Calculated properties

B at the Cu/TaN coincidence phase boundary, (111) plane of Cu against the N-terminated (0001) plane of WC-type TaN, solute at its lowest-energy site, one per 0.66 nm², with TaN strained -0.6% and -0.6% to fit a 4:3 surface-cell match at 30° rotation; r²SCAN (remark: an idealized interface, with no sites tried inside the TaN); solute-to-nearest-N distance for the B solute: 1.50 angstrom; Bader charge of solute B: 2.01 e; Voronoi polyhedral volume of the B solute atom: 7.9 Å3